DFT results

Compound, Space group, Theory, Result
orthorhombic Sn₃InMg₄, No. 47, r2SCAN meta-GGA, resistivity times mean free path along worst axis 10.5 ×10⁻¹⁶ Ω m²
cubic Cr₄CoAgSe₈, No. 216, r2SCAN meta-GGA, bulk modulus 74 GPa